* BiNb3O10 [P-1]: DFT-r2SCAN energy to create one oxygen vacancy on a crystal facet -0.17 eV
* Sc3CoGa2 [P4/mmm], (110) surface: DFT-r2SCAN work function 3.95 eV
* ordered Hg0.25Cd0.5Zn0.25O [I-4]: DFT-r2SCAN bulk elastic modulus 114 GPa
* CsTa3Mo6Si18N36 [P-6m2]: DFT-r2SCAN bulk elastic modulus 74 GPa
* ordered Na1.5Li0.5Mo3Se4 [R-3]: DFT-r2SCAN density 5.70 g/cm^3, energy relative to competing phases 50 meV per atom, cohesive energy E_c 4.09 eV/atom
* Li11AgF12 [Pmmm]: DFT-r2SCAN self-trapping energy E_ST of a hole 1.89 eV, STH level depth 4.14 eV
* (0001)-oriented Mg2Ni3Pt surface [P63/mmc]: DFT-r2SCAN surface energy σ 1.75 J m⁻²
* Ca4Al6O12(O2) [R3m]: DFT-HSE06 calculated band-gap energy 5.18 eV
* La2Co2Si2I [P-4m2]: DFT-r2SCAN maximum local magnetic moment 0.90 μ_B, saturation magnetic polarisation J_s 0.00 T, magnitude of the spin polarisation of the Fermi-level density of states 0.00 %, magnetic energy difference ΔE = E_other − E_FM (lowest-energy other order) -21.9 meV per magnetic atom
* (130)-oriented Ba3Pt7Au8 surface [Cmmm]: DFT-r2SCAN surface energy σ 1.20 J m⁻²
* In5As3P2 [Imm2]: DFT-r2SCAN volume 27.4 Å³/atom
* Ba6Sb2O [I4/mcm]: DFT-r2SCAN total magnetic moment per atom 0.22 Bohr magnetons per atom